DFT results

Crystal; System; Functional; Remark; ⁷⁵As isotropic hyperfine coupling constant a_iso [MHz]; ⁷⁵As anisotropic HFCC (A∥ − A_iso)/2 [MHz]
gallium monoarsenide; Ta dopant on a Ga site, charge 0, spin 1, about Td symmetry, nucleus: As with 4 Ga at 2.45 to 2.46 Å, 6.2 Å from the atom with the most spin, mean of 12 alike; r2SCAN on HSE06 geometries; "the isotropic part lacks core polarization; in a test radical the isotropic part was over 25% off the all-electron value"; 5.05; 0.54